R-stacked bilayer WS2 sliding from the AbA BcB to the AbA CaC configuration, biaxial strain of -4%, stacking sequence read from the bottom up, capital letters denote anions by rev-vdW-DF2 (remark: not checked against measurements; sensitive to the choice of valence shells) → interlayer binding energy 23.08 meV Å⁻², interlayer sliding barrier 12.92 meV per unit cell, barrier height per unit area along the sliding path 1.611 meV Å⁻², maximum interlayer shear stress 464 MPa
antiparallel bilayer PtSe2 sliding from AbC AcB to AbC BaC stacking, anion positions in capital letters, lowest atomic plane first by LDA (remark: not checked against measurements; the LDA lacks long-range dispersion) → interlayer binding energy 17.14 meV Å⁻²
stack of α-In2Se3-type In2S3 (fourfold side down), α-In2Se3-type In2S3 (fourfold side down) and α-In2Se3-type In2S3 (fourfold side up) (bottom to top) in AbBcA BcCaB CbAaC stacking, anion positions in capital letters, lowest atomic plane first by r2SCAN+rVV10 (remark: not checked against measurements; rough, as the gap is nearly or fully closed) → areal binding energy per interlayer interface 15.99 meV Å⁻², electrostatic potential step Δφ across the slab (vacuum above minus below) -1451.8 mV, 2D sheet polarization normal to the plane (positive toward the top) -12.855 pC/m
trilayer with MoS2 as the bottom and middle layers, WS2 as the top layer and AbA BaB AcA stacking order, site letters run upward, cations lowercase and anions uppercase, layers constrained to equal in-plane lattice constants by LDA (remark: not checked against measurements; the LDA lacks long-range dispersion) → areal binding energy per interlayer interface 12.65 meV Å⁻²
5-layer WSe2 with AbA BcB AbA CaC AcA stacking, anion positions in capital letters, lowest atomic plane first by LDA (remark: not checked against measurements; the LDA lacks long-range dispersion) → areal binding energy per interlayer interface 12.69 meV Å⁻²
antiparallel bilayer of boron phosphide on MoS2 sliding from AbA Ba to AbA Cb stacking, site letters run upward, cations lowercase and anions uppercase, layers constrained to equal in-plane lattice constants by LDA (remark: not checked against measurements; the LDA lacks long-range dispersion) → interlayer binding energy (in AbA Cb stacking) 13.96 meV/Å²
antiparallel bilayer SnS2 sliding from AbC AcB to AbC BaC stacking, anion positions in capital letters, lowest atomic plane first by rev-vdW-DF2 (remark: not checked against measurements; sensitive to the choice of valence shells) → interlayer binding energy 16.98 meV Å⁻², interlayer sliding barrier 19.23 meV per unit cell, barrier height per unit area along the sliding path 1.644 meV Å⁻², maximum interlayer shear stress 395 MPa
5-layer stack of BN in Ab Bc Ca Ac Ca stacking, anion positions in capital letters, lowest atomic plane first by LDA (remark: not checked against measurements; the LDA lacks long-range dispersion) → areal binding energy per interlayer interface 10.15 meV Å⁻²
SnS2/CuInP2Se6 heterostructure (monolayer on polar monolayer), √3×√3/1×1 supercell, twist angle 30°, polar layer strained to match, its polarization pointing toward SnS2, which is on its Cu side by r2SCAN+rVV10 (remark: not checked against measurements) → interlayer binding energy 16.92 meV Å⁻², vdW gap d_vdW (atomic plane to atomic plane) 3.180 angstrom, electrostatic potential step ΔV (upper minus lower vacuum) 0.204 V, interfacial electron transfer from the polar layer to the SnS2 layer 5.71 ×10¹² cm⁻²
a stack of α-In2Se3 (fourfold side up), α-In2Se3 (fourfold side down) and α-In2Se3 (fourfold side down) (bottom to top) in AcBbA BcCaB CaAbC stacking, sites lettered from the bottom, anions in capitals by optB86b-vdW (remark: not checked against measurements; rough, as the gap is nearly or fully closed) → areal binding energy per interlayer interface 19.73 meV Å⁻², electrostatic potential step Δφ across the slab (vacuum above minus below) -632.6 mV, 2D sheet polarization normal to the plane (positive toward the top) -5.601 pC/m
trilayer with MoSe2 as the bottom and middle layers, WSe2 as the top layer and AbA BaB AcA stacking order, site letters run upward, cations lowercase and anions uppercase, layers constrained to equal in-plane lattice constants by LDA (remark: not checked against measurements; the LDA lacks long-range dispersion) → areal binding energy per interlayer interface 13.16 meV Å⁻²
a parallel bilayer of MoS2 sliding from AbA BcB to AbA CaC stacking, at -4% biaxial strain, sites lettered from the bottom, anions in capitals by LDA (remark: not checked against measurements; the LDA lacks long-range dispersion) → interlayer binding energy 12.04 meV Å⁻²
HfS2/CuInP2S6 heterostructure (monolayer on polar monolayer), √3×√3 on 1×1, 30° twist, polar layer lattice-matched by strain, its polarization P directed away from HfS2, contact at its Cu-free surface by rev-vdW-DF2 (remark: not checked against measurements) → interlayer binding energy 17.32 meV Å⁻², vdW gap d_vdW (atomic plane to atomic plane) 3.030 angstrom, electrostatic potential step ΔV (upper minus lower vacuum) -0.459 V
bilayer of WSSe (S-W-Se from the bottom) on WSe2 sliding from AbA BcB to AbA CaC stacking, site letters run upward, cations lowercase and anions uppercase, layers constrained to equal in-plane lattice constants by rev-vdW-DF2 (remark: not checked against measurements; sensitive to the choice of valence shells) → interlayer binding energy (in AbA BcB stacking) 22.84 meV/Å², sliding barrier (out of AbA BcB stacking) 20.57 meV per unit cell, sliding barrier per area (out of AbA BcB stacking) 2.229 meV/Å², interlayer sliding barrier starting from the AbA CaC configuration 13.02 meV per unit cell, peak interlayer shear stress (out of AbA BcB stacking) 569 MPa
a stack of α-In2Se3-type Ga2Se3 (fourfold side up), α-In2Se3-type Ga2Se3 (fourfold side down) and α-In2Se3-type Ga2Se3 (fourfold side up) (bottom to top) in AcBbA BcCaB CbAaC stacking, sites lettered from the bottom, anions in capitals by LDA (remark: not checked against measurements; the LDA lacks long-range dispersion) → areal binding energy per interlayer interface 9.85 meV Å⁻²
a 4-layer stack of MoSe2 in AbA BaB AcA CaC stacking, sites lettered from the bottom, anions in capitals by LDA (remark: not checked against measurements; the LDA lacks long-range dispersion) → areal binding energy per interlayer interface 13.35 meV Å⁻²
bilayer of WSSe (S-W-Se from the bottom) on MoSSe (S-Mo-Se from the bottom) sliding from AbA BaB to AbA CbC stacking, site letters run upward, cations lowercase and anions uppercase, layers constrained to equal in-plane lattice constants by optB86b-vdW (remark: not checked against measurements; sensitive to the choice of valence shells) → interlayer binding energy E_b (AbA BaB stacking) 25.14 meV Å⁻², interlayer sliding barrier starting from the AbA BaB configuration 24.15 meV per unit cell, activation energy per unit area for sliding away from the AbA BaB registry 2.675 meV Å⁻², sliding barrier height (initial stacking AbA CbC) 4.46 meV per unit cell, maximum interlayer shear stress for sliding out of AbA BaB stacking 579 MPa
a 4-layer stack of MoSi2N4 in AbBcBbA BcCaCcB AbBcBbA BcCaCcB stacking, sites lettered from the bottom, anions in capitals by r2SCAN+rVV10 (remark: not checked against measurements) → areal binding energy per interlayer interface 26.80 meV Å⁻², electrostatic potential step Δφ across the slab (vacuum above minus below) 130.2 mV, 2D sheet polarization normal to the plane (positive toward the top) 1.153 pC/m
parallel InSe bilayer along the AbbA BccB → AbbA CaaC sliding path, biaxial strain of -1%, stacking sequence read from the bottom up, capital letters denote anions by LDA (remark: not checked against measurements; the LDA lacks long-range dispersion) → interlayer binding energy 10.05 meV Å⁻²
antiparallel HfS2/ZrS2 heterobilayer (HfS2 on top) sliding from AbC AcB to AbC BaC stacking, site letters run upward, cations lowercase and anions uppercase, layers constrained to equal in-plane lattice constants by optB86b-vdW (remark: not checked against measurements; sensitive to the choice of valence shells) → interlayer binding energy (in AbC AcB stacking) 20.86 meV/Å², sliding barrier (out of AbC AcB stacking) 12.88 meV per unit cell, sliding barrier per area (out of AbC AcB stacking) 1.127 meV/Å², sliding barrier (out of AbC BaC stacking) 10.55 meV per unit cell, peak interlayer shear stress (out of AbC AcB stacking) 262 MPa
antiparallel bilayer of H-WTe2 on H-MoTe2 sliding from AbA BaB to AbA CbC stacking, site letters run upward, cations lowercase and anions uppercase, layers constrained to equal in-plane lattice constants by optB86b-vdW (remark: not checked against measurements; sensitive to the choice of valence shells) → interlayer binding energy E_b (AbA BaB stacking) 26.03 meV Å⁻², interlayer sliding barrier starting from the AbA BaB configuration 48.11 meV per unit cell, activation energy per unit area for sliding away from the AbA BaB registry 4.477 meV Å⁻², sliding barrier height (initial stacking AbA CbC) 2.58 meV per unit cell, maximum interlayer shear stress for sliding out of AbA BaB stacking 825 MPa
single-layer HfS2 stacked on polar single-layer Ga2S3 with the α-In2Se3 structure, 1×1 HfS2 on the octahedral side of a 1×1 polar layer, the latter strained to match with its dipole pointing away from the interface by rev-vdW-DF2 (remark: not checked against measurements) → interlayer binding energy 18.42 meV Å⁻², vdW gap d_vdW (atomic plane to atomic plane) 2.970 angstrom, electrostatic potential step ΔV (upper minus lower vacuum) -1.377 V
an antiparallel bilayer of SnSe2 sliding from AbC AcB to AbC BaC stacking, at -2% biaxial strain, sites lettered from the bottom, anions in capitals by rev-vdW-DF2 (remark: not checked against measurements; sensitive to the choice of valence shells) → interlayer binding energy 18.65 meV Å⁻², interlayer sliding barrier 21.55 meV per unit cell, barrier height per unit area along the sliding path 1.759 meV Å⁻², maximum interlayer shear stress 409 MPa
0°-aligned H-MoTe2 bilayer undergoing interlayer slip from AbA BcB to AbA CaC, biaxial strain of +1%, stacking sequence read from the bottom up, capital letters denote anions by optB86b-vdW (remark: not checked against measurements; sensitive to the choice of valence shells) → interlayer binding energy 24.63 meV Å⁻², interlayer sliding barrier 23.38 meV per unit cell, barrier height per unit area along the sliding path 2.138 meV Å⁻², maximum interlayer shear stress 529 MPa